## Ag in Fm-3m, freestanding 1.9 nm (111) film, 8 ML, T = 300 K, I ∥ [10-1]
RPBE on rescaled r²SCAN geometries results
remark: not checked against measurements
ballistic conductance per width: 21.6 G₀/nm
ballistic conductance per cross-sectional area: 0.860 ×10¹⁵ S/m²
ratio to the bulk's ballistic conductance per area: 0.992
ratio to the bulk's conductivity (at the same constant relaxation time): 0.961

## clean α-Al2O3(0001) surface, reaction Al* + NbF5(g) → [1 Nb in Al's place, with 2 F adsorbed]* + AlF3(g) at a top Al atom (originally bonded to 3 O), 1.37 nm² surface cell
RPBE//r²SCAN+rVV10 results
remark: not checked against measurements
reaction energy of the conversion: -1.80 eV

## clean Si0.75Ge0.25(001)-2×1, band of the Si-Ge stretch of GeH3 bonded to Si (mixed with the motion of the slab's own bonds; one mode per cell) at the reacting site after the step GeH4(g) → GeH3* + H* (at the two atoms of one dimer (bare Si and bare Si)), 2.4 nm² cell
GGA-PBEsol results
remark: not checked against measurements; the product may have lower forms
infrared intensity (per cell, field normal to the surface): 0.0 km/mol

## isolated Ge⁰–Au⁰ atom pair, lowest-energy electronic solution found, vs. two non-interacting atoms
scalar-relativistic r²SCAN results
remark: not checked against measurements
interaction energy (1.4 Å apart): 29.25 eV
interaction energy (1.5 Å apart): 16.99 eV
interaction energy (1.6 Å apart): 9.165 eV
interaction energy (1.8 Å apart): 1.025 eV
interaction energy (2 Å apart): -2.086 eV
interaction energy (2.2 Å apart): -3.049 eV

## the gas-phase dissociative electron attachment e⁻ + WF5(OEt) → WF4(OEt)⁻ + F
r²SCAN-D4//ωB97X-D3(BJ) results
remark: not checked against measurements
thermochemical threshold energy at 0 K: 3.96 eV

## gaseous Sn(acac), name: (acetylacetonato)tin
binary-encounter-Bethe (BEB) theory on Hartree-Fock orbitals with an ωB97M-V threshold results
remark: not checked against measurements
electron-impact ionization rate coefficient (Maxwellian electrons, kT = 2 eV): 2.2e-15 m³/s
electron-impact ionization rate coefficient (Maxwellian electrons, kT = 3 eV): 8.9e-15 m³/s
electron-impact ionization rate coefficient (Maxwellian electrons, kT = 5 eV): 3.6e-14 m³/s
electron-impact ionization rate coefficient (Maxwellian electrons, kT = 10 eV): 1.4e-13 m³/s

## Si dangling bond (backed by two O and one Si) with added OH near the interface of SiO2 on Si0.75Ge0.25(110) strained to Si, distance from interface 1 into the amorphous SiO2: 1.4 Å
r²SCAN results
remark: one site in one model; the site was built around H, so may be tight; a lower structure may be missing; not checked against measurements
passivation reaction energy (negative if exothermic) exchanging atoms with O2 molecules and H2 molecules (Fermi level at mid-gap of Si0.75Ge0.25): -5.05 eV
passivation reaction energy (negative if exothermic) from H2O, releasing 1/2 H2 (Fermi level at mid-gap of Si0.75Ge0.25): -2.57 eV

## methylated amorphous SiO2 (a model of SiOCH), with 2.8 Si-CH3 and 1.4 OH per nm², trimethoxy(propyl)silane adsorbed, 1.45 nm² cell, gas at 10 Pa
transition-state theory on r²SCAN+rVV10 results
remark: not checked against measurements; one patch of a glass that a learned potential made; the slab may have a lower form
log10 of the equilibrium fractional coverage by the intact molecule, ignoring reactions (250 °C): -6.8

## reaction 3 MoBr4(g) + 1/2 Si2Cl6(g) + 15/2 H2(g) → Mo3Si(s) + 12 HBr(g) + 3 HCl(g)
optB88-vdW//rev-vdW-DF2 results
remark: this method missed its lab check, putting depositions too far uphill
electronic reaction energy: 4.76 eV
reaction free energy with each gas at 1 bar (200 °C): 2.11 eV
reaction free energy with each gas at 1 bar (300 °C): 1.58 eV
reaction free energy with each gas at 1 bar (400 °C): 1.08 eV

## missing O atom near the interface of an Al2O3 film on Al0.25Ga0.75N(0001), interface 2, Al0.25Ga0.75N (000-1) (N face)/amorphous Al2O3, d = 1.7 Å into the Al2O3, site bonded to 3 Al atoms, Fermi level at the VBM of Al0.25Ga0.75N, against O2 molecules
HSE results
remark: one site in one model; a lower structure may be missing; not checked against measurements
formation energy (charge +2): 1.19 eV

## a-InGaZnO4 (cooling rate 3 K/ps), Ga atom (neighbours O at 1.83, 1.86 and 1.86 Å; nearest metal Zn at 2.88 Å; 1.87 Å from the defect) with the most spin in its sphere at an O vacancy (charge +1; the missing O was bonded to 1 In, 1 Ga and 2 Zn; nearest metals Ga at 1.9 Å, Zn at 2.0 Å, Zn at 2.3 Å, In at 2.5 Å and Zn at 3.0 Å)
HSE06 on r²SCAN geometries results
remark: not checked against measurements; a learned potential made the glass; this method's Ga and In couplings were 30 to 70% too small in two measured radicals; the isotropic part lacks core polarization; this form is never the stable one in HSE06
isotropic ⁶⁹Ga hyperfine coupling: 1372 MHz
principal ⁶⁹Ga hyperfine value (smallest in size): 1313 MHz
principal ⁶⁹Ga hyperfine value (middle in size): 1317 MHz
principal ⁶⁹Ga hyperfine value (largest in size): 1485 MHz

## non-crystalline In–Ga–Zn oxide with [In]:[Ga]:[Zn] = 2:1:2, In atom (neighbours O at 2.05, 2.07, 2.13, 2.26, 2.27 and 2.45 Å; nearest metal Ga at 3.07 Å; 3.56 Å from the defect) at an O vacancy holding two H (charge +1; as two H on metals; the missing O was bonded to 3 In and 1 Zn; nearest metals In at 2.0 Å, Zn at 2.1 Å, In at 2.3 Å, In at 2.5 Å and Zn at 3.6 Å)
r²SCAN results
remark: a learned potential made the glass; the structure isn't a minimum in HSE06; this form is never the stable one in HSE06
net s spin on the atom (in its PAW sphere): -0.002 electrons
net p spin on the atom (in its PAW sphere): -0.001 electrons
net d spin on the atom (in its PAW sphere): 0.001 electrons

## monoclinic ZrO2 in P21/c, interstitial H, charge -1, C1 symmetry, local vibrational mode: the highest of 3
HSE06 at r²SCAN's lattice results
harmonic wavenumber: 1435 cm-1

## reaction CoH(tmeda)Cl* + H* → Co(tmeda)Cl* + H2* on Al/Co-terminated CoAl(110), tmeda: tetramethylethylenediamine
harmonic transition-state theory on rev-vdW-DF2 results
remark: this method missed its lab check on barriers; the program warned about an electronic state
log10 of the forward rate constant in s⁻¹ (200 °C, per site at unit coverages): -6.0
log10 of the forward rate constant in s⁻¹ (300 °C, per site at unit coverages): -2.5
log10 of the forward rate constant in s⁻¹ (400 °C, per site at unit coverages): -0.1

## Cu in Fm-3m, cleavage along a (111) plane doped with Zr at Cu sites, Zr at the cleaved surface after relaxation, Zr areal density 4.52 nm⁻², i.e. 1 per 4 in-plane primitive cells, uncharged cell, interlayer spacing 2.06 Å at the cut
r²SCAN results
Bader charge of Zr: 1.38 e
shortest Zr-Cu distance: 2.621 Å
height of Zr above the outermost host atom: 0.70 Å

## reactant complex of the gas-phase ligand exchange Ti(N(CH3)2)2Cl2 + AlH3 → TiH(N(CH3)2)Cl2 + AlH2(N(CH3)2), spin-zero state
PBE0-D3(BJ)//ωB97X-D3(BJ) results
remark: not checked against measurements
enthalpy at 298 K relative to the separated reactants: -97.4 kJ/mol